InGaZnO4 in a low-density amorphous state at 5.24 g/cm³, In atom (neighbours O at 2.06, 2.06, 2.09 and 2.11 Å; nearest metal Zn at 3.24 Å; 5.4 Å from the defect) at an O vacancy (charge +1; the missing O was bonded to 1 In, 1 Ga and 2 Zn; nearest metals In at 1.9 Å, Zn at 2.3 Å, Zn at 2.4 Å, Ga at 2.7 Å and Zn at 3.6 Å)
functional: r²SCAN
remark: not checked against measurements; a learned potential made the glass; this method's Ga and In couplings were 30 to 70% too small in two measured radicals; the isotropic part lacks core polarization; this form is never the stable one in HSE06
isotropic ¹¹⁵In hyperfine coupling: 158 MHz
principal ¹¹⁵In hyperfine value (smallest in size): 154 MHz
principal ¹¹⁵In hyperfine value (middle in size): 155 MHz
principal ¹¹⁵In hyperfine value (largest in size): 164 MHz

In2O3 in the amorphous state, In atom (neighbours O at 2.09, 2.11, 2.16, 2.17 and 2.24 Å; nearest metal In at 3.06 Å; 2.25 Å from the defect) at an O vacancy (charge +1; the missing O was bonded to 4 In; nearest metals In at 2.0 Å, In at 2.3 Å, In at 2.4 Å, In at 2.8 Å and In at 4.0 Å)
functional: HSE06 on r2SCAN geometries
remark: not checked against measurements; a learned potential made the glass; it may ionize in a larger cell; this method's Ga and In couplings were 30 to 70% too small in two measured radicals; the isotropic part lacks core polarization; this form is never the stable one in HSE06
isotropic ¹¹⁵In hyperfine coupling: 313 MHz
principal ¹¹⁵In hyperfine value (smallest in size): 286 MHz
principal ¹¹⁵In hyperfine value (middle in size): 290 MHz
principal ¹¹⁵In hyperfine value (largest in size): 364 MHz

amorphous In-Ga-Zn oxide (In:Ga:Zn = 1:1:2), In atom (neighbours O at 2.13, 2.17, 2.17, 2.18, 2.21 and 2.31 Å; nearest metal Zn at 3.01 Å; 3.83 Å from the defect) at interstitial H (charge 0; as H on metal; nearest metals Zn at 1.7 Å, Zn at 2.0 Å, Ga at 2.6 Å, Ga at 3.3 Å and In at 3.3 Å)
functional: r²SCAN
remark: a learned potential made the glass; the structure isn't a minimum in HSE06; this method's Ga and In couplings were 30 to 70% too small in two measured radicals; the isotropic part lacks core polarization; this form is never the stable one in HSE06
isotropic ¹¹⁵In hyperfine coupling: -86.4 MHz
principal ¹¹⁵In hyperfine value (smallest in size): -85.1 MHz
principal ¹¹⁵In hyperfine value (middle in size): -86.2 MHz
principal ¹¹⁵In hyperfine value (largest in size): -87.7 MHz

a-In–Ga–Zn–O with cation ratio In:Ga:Zn = 3:1:1, In atom (neighbours O at 2.07, 2.07, 2.11, 2.16 and 2.23 Å; nearest metal In at 3.21 Å; 4.39 Å from the defect) at an O vacancy holding one H (charge 0; as H on metal; the missing O was bonded to 3 In and 1 Ga; nearest metals Ga at 1.6 Å, In at 2.3 Å, In at 2.5 Å, In at 3.6 Å and Ga at 3.8 Å)
functional: r²SCAN
remark: not checked against measurements; a learned potential made the glass; it may ionize in a larger cell; this method's Ga and In couplings were 30 to 70% too small in two measured radicals; the isotropic part lacks core polarization; this form is never the stable one in HSE06
isotropic ¹¹⁵In hyperfine coupling: 156 MHz
principal ¹¹⁵In hyperfine value (smallest in size): 153 MHz
principal ¹¹⁵In hyperfine value (middle in size): 154 MHz
principal ¹¹⁵In hyperfine value (largest in size): 159 MHz

amorphous In-Ga-Zn oxide (In:Ga:Zn = 2:1:1), In atom (neighbours O at 2.01, 2.07, 2.12, 2.25 and 2.29 Å; nearest metal Zn at 3.10 Å; 1.98 Å from the defect) at an O vacancy (charge +1; the missing O was bonded to 3 In and 1 Ga; nearest metals In at 1.9 Å, In at 2.0 Å, Ga at 2.4 Å, In at 2.8 Å and Zn at 3.3 Å)
functional: r²SCAN
remark: not checked against measurements; a learned potential made the glass; it may ionize in a larger cell; this method's Ga and In couplings were 30 to 70% too small in two measured radicals; the isotropic part lacks core polarization; this form is never the stable one in HSE06
isotropic ¹¹⁵In hyperfine coupling: 267 MHz
principal ¹¹⁵In hyperfine value (smallest in size): 248 MHz
principal ¹¹⁵In hyperfine value (middle in size): 251 MHz
principal ¹¹⁵In hyperfine value (largest in size): 303 MHz

amorphous In-Ga-Zn oxide (In:Ga:Zn = 1:3:6), In atom (neighbours O at 2.12, 2.13, 2.18, 2.24, 2.25 and 2.33 Å; nearest metal Zn at 2.94 Å; 4.27 Å from the defect) at an O vacancy (charge +1; the missing O was bonded to 1 Ga and 3 Zn; nearest metals Ga at 1.7 Å, Zn at 2.1 Å, Zn at 2.4 Å, Zn at 2.7 Å and Zn at 3.3 Å)
functional: r²SCAN
remark: not checked against measurements; a learned potential made the glass; this method's Ga and In couplings were 30 to 70% too small in two measured radicals; the isotropic part lacks core polarization; this form is never the stable one in HSE06
isotropic ¹¹⁵In hyperfine coupling: 119 MHz
principal ¹¹⁵In hyperfine value (smallest in size): 116 MHz
principal ¹¹⁵In hyperfine value (middle in size): 117 MHz
principal ¹¹⁵In hyperfine value (largest in size): 124 MHz

a-In–Ga–Zn–O with cation ratio In:Ga:Zn = 10:1:1, In atom (neighbours O at 2.13, 2.14, 2.14, 2.15 and 2.24 Å; nearest metal Ga at 3.26 Å; 5.5 Å from the defect) at an O vacancy holding one H (charge 0; as H on metal; the missing O was bonded to 3 In; nearest metals In at 2.1 Å, In at 2.1 Å, In at 3.1 Å, In at 3.7 Å and Ga at 3.7 Å)
functional: HSE06 on r2SCAN geometries
remark: not checked against measurements; a learned potential made the glass; it may ionize in a larger cell; this method's Ga and In couplings were 30 to 70% too small in two measured radicals; the isotropic part lacks core polarization; this form is never the stable one in HSE06
isotropic ¹¹⁵In hyperfine coupling: 181 MHz
principal ¹¹⁵In hyperfine value (smallest in size): 177 MHz
principal ¹¹⁵In hyperfine value (middle in size): 178 MHz
principal ¹¹⁵In hyperfine value (largest in size): 189 MHz

a-In–Ga–Zn–O with cation ratio In:Ga:Zn = 5:1:6, In atom (neighbours O at 2.09, 2.12 and 2.13 Å; nearest metal Zn at 2.94 Å; 2.29 Å from the defect) with the most spin in its sphere at an O vacancy holding one H (charge 0; as H on metal; the missing O was bonded to 2 In and 2 Zn; nearest metals Zn at 1.9 Å, Zn at 2.1 Å, In at 2.1 Å, In at 2.3 Å and In at 3.7 Å)
functional: LAK on r2SCAN geometries
remark: not checked against measurements; a learned potential made the glass; the isotropic part lacks core polarization; this form is never the stable one in HSE06
isotropic ¹¹⁵In hyperfine coupling: 1885 MHz
principal ¹¹⁵In hyperfine value (smallest in size): 1816 MHz
principal ¹¹⁵In hyperfine value (middle in size): 1821 MHz
principal ¹¹⁵In hyperfine value (largest in size): 2019 MHz

a-In–Ga–Zn–O with cation ratio In:Ga:Zn = 3:2:1, In atom (neighbours O at 2.02, 2.10, 2.10 and 2.16 Å; nearest metal In at 3.34 Å; 4.11 Å from the defect) at an O vacancy (charge +1; the missing O was bonded to 3 In and 1 Ga; nearest metals In at 1.6 Å, Ga at 2.0 Å, In at 2.5 Å, In at 2.7 Å and Zn at 3.3 Å)
functional: HSE06 on r2SCAN geometries
remark: not checked against measurements; a learned potential made the glass; it may ionize in a larger cell; this method's Ga and In couplings were 30 to 70% too small in two measured radicals; the isotropic part lacks core polarization; this form is never the stable one in HSE06
isotropic ¹¹⁵In hyperfine coupling: 513 MHz
principal ¹¹⁵In hyperfine value (smallest in size): 509 MHz
principal ¹¹⁵In hyperfine value (middle in size): 510 MHz
principal ¹¹⁵In hyperfine value (largest in size): 519 MHz

amorphous indium zinc oxide with an atomic In:Zn ratio of 1:2, In atom (neighbours O at 2.03, 2.08 and 2.13 Å; nearest metal Zn at 2.66 Å; 3.22 Å from the defect) with the most spin in its sphere at an O vacancy holding one H (charge 0; as H on metal; the missing O was bonded to 3 Zn; nearest metals Zn at 1.6 Å, Zn at 1.7 Å, Zn at 2.8 Å, Zn at 3.1 Å and In at 3.2 Å)
functional: LAK on r2SCAN geometries
remark: not checked against measurements; a learned potential made the glass; the isotropic part lacks core polarization; this form is never the stable one in HSE06
isotropic ¹¹⁵In hyperfine coupling: 1801 MHz
principal ¹¹⁵In hyperfine value (smallest in size): 1700 MHz
principal ¹¹⁵In hyperfine value (middle in size): 1701 MHz
principal ¹¹⁵In hyperfine value (largest in size): 2001 MHz

a-In–Ga–Zn–O with cation ratio In:Ga:Zn = 1:2:1, In atom (neighbours O at 2.09, 2.09, 2.15, 2.18, 2.24 and 2.34 Å; nearest metal Ga at 2.96 Å; 5.2 Å from the defect) at an O vacancy (charge +1; the missing O was bonded to 1 In and 2 Ga; nearest metals Ga at 1.7 Å, In at 2.7 Å, Ga at 2.9 Å, Ga at 3.0 Å and Zn at 3.1 Å)
functional: LAK on r2SCAN geometries
remark: not checked against measurements; a learned potential made the glass; the isotropic part lacks core polarization; this form is never the stable one in HSE06
isotropic ¹¹⁵In hyperfine coupling: 33.5 MHz
principal ¹¹⁵In hyperfine value (smallest in size): 32.1 MHz
principal ¹¹⁵In hyperfine value (middle in size): 32.3 MHz
principal ¹¹⁵In hyperfine value (largest in size): 36.2 MHz

amorphous indium gallium oxide with an atomic In:Ga ratio of 1:1, In atom (neighbours O at 2.05, 2.05, 2.12, 2.19 and 2.20 Å; nearest metal Ga at 3.13 Å; 2.35 Å from the defect) at an O vacancy (charge +1; the missing O was bonded to 1 In and 2 Ga; nearest metals Ga at 1.8 Å, Ga at 1.9 Å, In at 2.3 Å, In at 3.5 Å and Ga at 3.6 Å)
functional: LAK on r2SCAN geometries
remark: not checked against measurements; a learned potential made the glass; the isotropic part lacks core polarization; this form is never the stable one in HSE06
isotropic ¹¹⁵In hyperfine coupling: -41.1 MHz
principal ¹¹⁵In hyperfine value (smallest in size): -35.2 MHz
principal ¹¹⁵In hyperfine value (middle in size): -43.5 MHz
principal ¹¹⁵In hyperfine value (largest in size): -44.6 MHz